Calculated properties

Within MACE-MPA-0+D3(BJ) (machine-learned potential), Ga$_5$InPAs$_5$ in Cm ((010) in-plane biaxial strain of -1.5%) is found to have an energy relative to the unstrained cell of 4.589 meV/atom and a mean in-plane stress, positive in tension of -2.091 GPa.
Within MS2, Sn$_5$SiGe$_6$ in P3m1 (ε$_{biax}$ = -3% in the (11$\bar{2}$0) plane, all other strains zero) (remark: doubtful) is found to have an energy relative to the unstrained cell of 23.68 meV/atom.
ordered PtIn$_{1.5}$Al$_{0.5}$ in Cmmm ((001) in-plane biaxial strain of -1.5%) was studied in DFT (PBEsol) (remark: doubtful), where its energy relative to the unstrained cell equals 4.605 meV/atom.
Sc$_2$GeSiO$_7$ in Cm (+4.5% [010]/[001] shear strain) was studied in PET-MAD-S 1.6 (machine-learned potential), where its energy relative to the unstrained cell equals 6.092 meV/atom and its shear stress equals 3.608 GPa.
Within DFT (PBE), Sc$_2$H$_3$P$_3$O$_9$ in P6$_3$/m ((0001) in-plane biaxial strain of +3.6%) is found to have an energy relative to the unstrained cell of 3.935 meV/atom and a mean in-plane stress, positive in tension of 1.211 GPa.
HfTa2Nb2N5 in I4mm (+0.75% biaxial strain in the (001) plane) was studied in SevenNet-0 (machine-learned potential), where its energy relative to the unstrained cell equals 1.913 meV/atom and its mean in-plane stress, positive in tension equals 3.556 GPa.
Ge$_{11}$C in P3m1 (ε$_{biax}$ = +1.6% in the (0001) plane, all other strains zero) was studied in PET-OMat-S (machine-learned potential), where its energy relative to the unstrained cell equals 5.299 meV/atom and its mean in-plane stress, positive in tension equals 2.327 GPa.
Within MACE-MPA-0+D3(BJ) (machine-learned potential), GaAl3O6 in R-3 (+2% biaxial strain in the (0001) plane, other dimensions held) is found to have an energy relative to the unstrained cell of 12.96 meV/atom and a mean in-plane stress, positive in tension of 10.48 GPa.
NiCoFe$_2$ in Pmmm (uniaxial strain ∥ [010]: +1%, transverse dimensions constant) was studied in DFT-LDA (remark: doubtful), where its energy relative to the unstrained cell equals 1.198 meV/atom and its uniaxial stress, positive in tension equals 3.662 GPa.
Within DFT (r2SCAN), Al3P2As in P3m1 (-2.4% biaxial strain in the (0001) plane) is found to have an energy relative to the unstrained cell of 15.36 meV/atom and a mean in-plane stress, positive in tension of -4.941 GPa.
Within PET-OMAD-S+D3(BJ) (machine-learned potential), ordered GaSe$_{0.5}$S$_{0.5}$ in P$\bar{6}$m2 (uniaxial strain ∥ [1$\bar{1}$00]: +2%, transverse dimensions constant) is found to have an energy relative to the unstrained cell of 2.791 meV/atom and a uniaxial stress, positive in tension of 2.007 GPa.
Within AM05, cubic perovskite ZrBaO$_3$ ((110) in-plane biaxial strain of -1%) is found to have an energy relative to the unstrained cell of 3.078 meV/atom and a mean in-plane stress, positive in tension of -3.271 GPa.
Within PET-OMat-S (machine-learned potential), hexagonal NiMg$_2$ ((11$\bar{2}$0) in-plane biaxial strain of +1.2%) is found to have an energy relative to the unstrained cell of 1.854 meV/atom and a mean in-plane stress, positive in tension of 1.448 GPa.
TiZrBa$_2$O$_6$ in Pmm2 ((001) in-plane biaxial strain of -2.25%) was studied in MACE-MPA-0 (machine-learned potential), where its energy relative to the unstrained cell equals 13.86 meV/atom and its mean in-plane stress, positive in tension equals -6.636 GPa.
MgGeN$_2$ in P3m1 ((0001) in-plane biaxial strain of +1%) was studied in DFT (PBEsol), where its energy relative to the unstrained cell equals 2.192 meV/atom and its mean in-plane stress, positive in tension equals 3.024 GPa.
GaInAsSb in R3m (uniaxial strain ∥ [11$\bar{2}$0]: +1.5%, transverse dimensions constant) was studied in PET-MAD-S 1.6 (machine-learned potential), where its energy relative to the unstrained cell equals 1.904 meV/atom and its uniaxial stress, positive in tension equals 1.401 GPa.
CdNiMn$_2$Sb$_2$ in R3m ((10$\bar{1}$0) in-plane biaxial strain of -1%) was studied in MACE-MPA-0 (machine-learned potential), where its energy relative to the unstrained cell equals 0.870 meV/atom and its mean in-plane stress, positive in tension equals -0.637 GPa.
GeBi$_2$Sb$_2$Se$_7$ in P3m1 (+4.5% [1$\bar{1}$00]/[0001] shear strain) was studied in rev-vdW-DF2, where its energy relative to the unstrained cell equals 5.321 meV/atom and its shear stress equals 1.424 GPa.
TlAlSe2 in I4/mcm (+2.25% biaxial strain in the (100) plane, other dimensions held) was studied in DFT-LDA, where its energy relative to the unstrained cell equals 7.157 meV/atom and its mean in-plane stress, positive in tension equals 2.087 GPa.
Cd$_4$SSe$_2$Te in Pm ((010) in-plane biaxial strain of +2.25%) was studied in Stillinger-Weber (force field), where its energy relative to the unstrained cell equals 8.870 meV/atom and its mean in-plane stress, positive in tension equals 2.183 GPa.
Within PET-OMat-S (machine-learned potential), Ca$_6$N$_2$SbAs in Fm$\bar{3}$m ((110) in-plane biaxial strain of +1.2%) is found to have an energy relative to the unstrained cell of 2.800 meV/atom and a mean in-plane stress, positive in tension of 1.631 GPa.
IrFeP in Amm2 ((001) in-plane biaxial strain of -3%) was studied in PET-OMat-S (machine-learned potential), where its energy relative to the unstrained cell equals 16.38 meV/atom and its mean in-plane stress, positive in tension equals -6.888 GPa.
cubic TiSrO$_3$ (uniaxial strain ∥ [001]: -3%, transverse dimensions constant) was studied in rigid-ion Morse (force field), where its energy relative to the unstrained cell equals 9.606 meV/atom and its uniaxial stress, positive in tension equals -8.950 GPa.
NiCoSi$_2$ in Pmn2$_1$ ((100) in-plane biaxial strain of +2%) was studied in PET-OMat-S (machine-learned potential), where its energy relative to the unstrained cell equals 4.896 meV/atom and its mean in-plane stress, positive in tension equals 3.311 GPa.